Simulation summary

near-interface N dangling bond with two Si back bonds for Si$_3$N$_4$ on polar-oriented GaN, 2.7 Å into the amorphous Si3N4 from interface 1, the Ga face, (0001), of GaN against Si3N4, total charge 0, reaction: N-H + H′2 → N-H′ + HH′
functional: HSE06
remark: one path at one site in one model; more than one step, with one saddle converged; only one step of a longer route, starting from an intermediate; not checked against measurements
forward activation energy: 1.30 eV

reaction Ti(N(CH3)2)2Cl2* + SiI3* → Ti(N(CH3)2)2Cl* + SiClI3* on Si-terminated C49-TiSi2(021) (axes a < c < b)
functional: RPBE//rev-vdW-DF2
remark: this method puts whole depositions too far uphill; the surface itself rearranges; an adsorbate has partly split
ΔE of reaction with adsorbates at infinite separation: 0.36 eV

GaAl$_3$P$_4$ (P$\bar{4}$3m, No. 215), point defect Sn$_{\mathrm{P}}$, ordered alloy
functional: DD-RSH-CAM
remark: this method missed its lab check on levels
luminescence band width at 300 K for capture of an electron by the defect with charge 0: 0.32 eV

initially bare Cu(111), then modified (added S: 9.1 per nm²), recoil ejection of S from the surface, kick along the outward normal to the S atom, which has 3 S-Cu bonds to the surface and is outermost, 0.66 nm² cell at 0 K, one trajectory after a recoil of 6.884 eV
functional: r2SCAN molecular dynamics
E$_⊥$(S) at t = 8.45 fs: 5.93 eV
E$_⊥$(S) at t = 18.21 fs: 3.90 eV
E$_⊥$(S) at t = 30.67 fs: 2.14 eV
E$_⊥$(S) at t = 44.03 fs: 1.27 eV
E$_⊥$(S) at t = 68.84 fs: 0.57 eV
E$_⊥$(S) at t = 98.54 fs: 0.31 eV

an intermediate of the gas-phase protolysis Mo(CH2CHCH2)4 + HCl → Mo(CH2CHCH2)3Cl + CH3CHCH2, singlet, whose only reacting bonds are the old Mo-C and the new H-C
functional: PBE0-D3(BJ)//ωB97X-D3(BJ)
remark: not checked against measurements
H$_{rel}$ (298 K, separated reactants as zero): 52.7 kJ/mol

SiH$_3$Cl* → SiH$_2$Cl* + H* on Co/Si-terminated CoSi(100) with 1.9 EtCp/nm² preadsorbed, periodic surface cell of 1.56 square nanometres
functional: harmonic transition-state theory on RPBE//rev-vdW-DF2
remark: it may split as it lands
log₁₀ of the forward rate constant k$_f$ (s⁻¹) at 200 °C: 9.6
log₁₀ of the forward rate constant k$_f$ (s⁻¹) at 300 °C: 10.3
log₁₀ of the forward rate constant k$_f$ (s⁻¹) at 400 °C: 10.8

alpha-quartz SiO$_2$ (P3$_2$21, No. 154), Na$_{\mathrm{i}}$–Ge$_{\mathrm{Si}}$ pair, charge 0, spin 1/2, about C1 symmetry, nucleus: O with 1 Si at 1.60 Å, 1 Ge at 1.84 Å and 1 Na at 2.34 Å, 1.84 Å from the atom with the most spin
functional: PBEsol on HSE06 geometries
remark: this charge is never the stable one
isotropic part of the ¹⁷O hyperfine tensor: -24.9 MHz
uniaxial hyperfine constant b of the oxygen-17 nucleus (A∥ = a + 2b): -4.65 MHz
¹⁷O NQCC: -5.37 MHz
Voronoi spin population of the atom: 0.030 electrons

adsorbate-free W(110), reaction AlHMe2 → AlMe2* + H* (dissociative adsorption), 1.13 nm² simulation cell
functional: rev-vdW-DF2//r2SCAN+rVV10
remark: not checked against measurements
adsorption energy prior to reaction, negative for binding: -2.70 eV
reaction energy from separated reactants to product: -2.74 eV
energy of the product at the best site found, relative to the separated reactants: -2.80 eV

the gas-phase oxidative addition PtCl2(CO)2 + SiHCl3 → PtH(SiCl3)Cl2(CO)2
functional: PBE0-D3(BJ)//ωB97X-D3(BJ)
remark: the same calculation in ωB97M-V missed its lab check on activation energies
ΔH‡ (298 K, singlet path, vs. separated reactants): 107.2 kJ/mol

amorphous indium-gallium oxide (1:2 In:Ga), Ga atom (neighbours O at 1.81, 1.85, 1.98 and 1.98 Å; nearest metal In at 2.90 Å; 4.48 Å from the defect) at an O vacancy holding one H (charge 0; as H on metal; the missing O was bonded to 1 In and 2 Ga; nearest metals Ga at 1.7 Å, Ga at 1.9 Å, Ga at 3.0 Å, Ga at 3.2 Å and In at 3.3 Å)
functional: r2SCAN
remark: a learned potential made the glass; it may ionize in a larger cell; this form is never the stable one in HSE06
s-orbital spin population in the atom's PAW sphere: 0.055 electrons
p-projected spin density integrated over the atomic PAW sphere: 0.061 electrons
d spin density integrated over the atom's PAW sphere: 0.013 electrons

GaN(10-10), with one NH2 on each top Ga and one H on each top N, after replacing 4.1 NH2 per nm² by F, removal of one surface atom as GaF3(g), 0.99 nm² cell
functional: rev-vdW-DF2//r2SCAN+rVV10
remark: not checked against measurements; an upper bound
ΔE$_{rem}$ (minimum over sites found, any ligands supplied by the surface): 6.83 eV

alpha-quartz GeO2 (P3121), interstitial In, in the lowest form on its migration path
functional: r2SCAN
remark: a rival form or path lies close; not checked against measurements
charge-state +3 relaxation volume, Fermi level pinned to the valence band edge: 6.0 Å^3
Ω$_{rel}$ for q = +3 with E$_F$ at the conduction-band minimum: 26.0 Å^3